{"compound": "amorphous SiO2 with 4.1×10¹⁴ OH/cm²", "system": "reaction O-H* + O-InMe2* → (O)2InMe* + CH4 (later ligand exchange; following O-H* + InMe3 → O-InMe2* + CH4; the grafted In is bonded to one O of the surface), surface cell area 1.45 nm²", "method": "transition-state theory on ωB97M-V//r2SCAN+rVV10", "remark": "r2SCAN+rVV10 missed its lab check on barriers; one patch of a glass that a learned potential made", "base-10 logarithm of the barrier-crossing rate constant in s⁻¹ at 100 °C": -1.6, "base-10 logarithm of the barrier-crossing rate constant in s⁻¹ at 200 °C": 1.4, "base-10 logarithm of the barrier-crossing rate constant in s⁻¹ at 300 °C": 3.3, "base-10 logarithm of the barrier-crossing rate constant in s⁻¹ at 400 °C": 4.7}